Task: estimate the r2SCAN+rVV10 result for the band of the antisymmetric C-H stretch of CH3 bonded to N (mixed with the C-H stretch of CH3 bonded to N; the lower in wavenumber of 2 such; 5 modes per cell) at the reacting site after the step N-H* + Hf(NMe2)4 → N-Hf(NMe2)3* + HNMe2 on (10-10) face of AlN whose topmost Al atoms each carry one NH2 and whose topmost N atoms each carry one H (0.9 nm² cell) (remark: noisy force constants; the product may have lower forms).
Answer: intensity-weighted centroid of the harmonic frequencies 2929 cm^-1, anharmonic vibrational frequency in the Morse approximation 2797 cm^-1 and harmonic frequency ω of the deuterated analog (D for H) 2166 cm^-1

Q: What does harmonic transition-state theory on RPBE//rev-vdW-DF2 give for the reaction RuO4* → RuO3* + O* on Al-terminated RuAl(100) precovered with 16.7 O per nm² (1.07 nm² cell) (remark: the surface itself rearranges; the layer rearranges into a lower form than its reference; an adsorbed state may be short-lived; the layer has a lower arrangement that the search missed; may be too fast, as any rise to the separated fragments isn't counted; a reactant or product has no intact minimum)?
A: The log10(k_rev/s⁻¹) at 300 °C, per site at unit coverages is -4.9.

Task: estimate the rev-vdW-DF2//r2SCAN+rVV10 result for the reaction Ru(tmm)(CO)3 → C7H5O3Ru* + H* (by C-H scission, and then H2O leaves to the gas; Ru(tmm)(CO)3 = tricarbonyl(trimethylenemethane)ruthenium) at a full inhibitor layer of acetylacetone (enol) (bound by Hacac + OH* → C5H7O2* + H2O; 2.8 per nm²) on wurtzite CoO(0001) with 5.7 bridging OH per nm² (a model of cobalt's native oxide) (1.40 nm² cell) (remark: not checked against measurements; this method nearly closes the oxide's gap).
Answer: ETS − E(separated reactants) 1.61 eV, surface reaction barrier starting from the adsorbed state 2.13 eV, inhibitor-induced shift in transition-state energy (inhibited minus uninhibited surface, each at its best site) 1.28 eV, ΔE, separated reactants → adsorbed products 1.40 eV and reaction energy from the separated reactants to the separated products 2.22 eV

Task: estimate the r2SCAN+rVV10 result for a surface F atom (bonded to 2 Al; 0.1 Å above the adsorbate-free surface's top heavy atom) beside intact adsorbed TaCl5 on amorphous Al2O3 with 7.2 F per nm² (coverage 0.90 per nm²) (remark: one small patch, and a learned potential made the glass; the surface is metastable, as it has a lower form; a bond of the surface opens).
Answer: F-Al bond length (min) 1.80 Å and d_max(F–Al) 1.91 Å

Task: estimate the r2SCAN+rVV10 result for the reaction O-H* + AlMe3 → O-AlMe2* + CH4 (first ligand exchange) on a-Ta2O5 surface, OH coverage 4.7 nm⁻² (1.27 nm² cell) (remark: one patch of a glass that a learned potential made).
Answer: Bader charge on the reacting H atom in the transition state 0.50 e, Bader charge on the reacting Al atom in the transition state 2.44 e and Bader charge on the reacting C atom in the transition state -0.66 e

Task: estimate the HSE06 hybrid DFT result for a Ga vacancy with added 3 H near the interface of amorphous HfO2 on amorphous InGa3Zn2O8 (3.0 Å into the amorphous InGa3Zn2O8 from interface 1) (remark: one site in one model; the defect moves or rebonds away from this site; includes a wider rearrangement of the stack; not checked against measurements).
Answer: energy released on binding 3 free H atoms at constant charge +3 14.86 eV and total energy gain from adding 3 free H atoms, with the Fermi level at the top of the valence band of amorphous InGa3Zn2O8 14.86 eV

Q: What does optB88-vdW//rev-vdW-DF2 give for the dissociation of adsorbed CH2N into adsorbed HCN and H on Rh(111) (remark: the same calculation in rev-vdW-DF2 missed its lab check)?
A: The activation energy (Ea) relative to the adsorbed reactant state is 0.93 eV.

Task: estimate the RPBE//rev-vdW-DF2 result for the reaction CH3C(C)CC(CH)CH2* → CH2C(C)CC(CH)CH2* + H* on Ru(10-15).
Answer: activation energy (Ea) relative to the adsorbed reactant state 0.66 eV

Task: estimate the a collision-limit estimate on PBE0-D3(BJ) result for the gas-phase reaction HfCl(OH)3 → Hf(OH)3 + Cl (remark: not checked against measurements).
Answer: upper limit of log10 k∞ (k∞ in s⁻¹) at 200 °C -39.8, upper limit of log10 k∞ (k∞ in s⁻¹) at 300 °C -30.0 and upper limit of log10 k∞ (k∞ in s⁻¹) at 400 °C -23.2

Q: What does transition-state theory on HSE06-D3(BJ)//r2SCAN+rVV10 give for the reaction O-H* + Ru(EtCp)2 → O-Ru(EtCp)* + EtCpH (Ru(EtCp)2 = bis(ethylcyclopentadienyl)ruthenium) at a full inhibitor layer of aniline (bound by aniline + OH* → C6H6N* + H2O; 2.3 per nm²) on hydroxylated m-ZrO2(-111), bridging OH coverage 4.5 nm⁻² (1.33 nm² cell, gas at 10 Pa) (remark: not checked against measurements; from a constrained structure, not a true saddle; with estimated vibrations)?
A: The Arrhenius parameter Ea for the rate constant from the adsorbed state at 250 °C is 2.12 eV, the log10 of the rate constant from the adsorbed state in s⁻¹ at 250 °C is -7.9 and the log10 of the reactive sticking coefficient at 250 °C is -16.5.

Task: estimate the DD-PBE0 + transition-state theory with r2SCAN prefactors result for H_i defect in amorphous Ga-Zn oxide, cation ratio Ga:Zn = 1:1 (mean over sites) (remark: a learned potential made the glass; not checked against measurements).
Answer: log10 k_hop(100 °C) in s⁻¹, minimum-Ea H⁺ transfer to a neighbouring O, defect charge +1 3.5, log10 k_hop(250 °C) in s⁻¹, minimum-Ea H⁺ transfer to a neighbouring O, defect charge +1 6.1 and log10 k_hop(400 °C) in s⁻¹, minimum-Ea H⁺ transfer to a neighbouring O, defect charge +1 7.6

Q: What does r2SCAN-D4//ωB97X-D3(BJ) give for the gas-phase dissociative ionization e⁻ + Si(iBu)F2 → SiF2 + iBu⁺ (rearranged) + 2 e⁻ (remark: not checked against measurements)?
A: The thermochemical threshold Eth(0 K) is 8.25 eV.

Q: What does one-shot HSE06 on r2SCAN+rVV10 orbitals and geometries give for an unsupported 2-cation-layer Hf0.5Zr0.5O2 (001) slab cleaved from the tetragonal P42/nmc phase (indexed on a 3.6 × 3.6 × 5.2 Å cell, Hf and Zr in alternate planes, bare, held to its symmetry) (remark: not checked against measurements; keeps its phase only while its symmetry is held; the k-mesh can miss a band edge)?
A: The average ionization potential of the two surfaces is 8.32 eV, the mean electron affinity of the two faces is 2.77 eV and the calculated E_gap (counting any surface states) is 5.55 eV.

Q: What does r2SCAN+rVV10 give for zinc and titanium co-doped zinc blende GaN, 8.33 at.% Zn and 8.33 at.% Ti on the cation sublattice (stress-free, one quasi-random Ga40Zn4Ti4N48 cell)?
A: The average AIM (Bader) charge of Ga is 1.65 e, the average AIM (Bader) charge of Ti is 2.03 e, the average AIM (Bader) charge of Zn is 1.11 e and the average AIM (Bader) charge of N is -1.64 e.

Q: What does ωB97M-V//ωB97X-D3(BJ) give for the gas-phase dissociation Rh(EtCp)(cod) → Rh(EtCp) + cod (cod: 1,5-cyclooctadiene) (remark: not checked against measurements)?
A: The BDE at 0 K is 3.47 eV.

Task: estimate the scalar-relativistic PBE0 result for an isolated pair of neutral Ne and Au atoms (lowest electronic state found, relative to the separate atoms) (remark: not checked against measurements).
Answer: interatomic potential energy U(r) at r = 0.25 Å 7579.9 eV, interatomic potential energy U(r) at r = 0.3 Å 4854.5 eV, interatomic potential energy U(r) at r = 0.35 Å 3259.7 eV, interatomic potential energy U(r) at r = 0.4 Å 2278.6 eV, interatomic potential energy U(r) at r = 0.45 Å 1635.1 eV and interatomic potential energy U(r) at r = 0.5 Å 1192.0 eV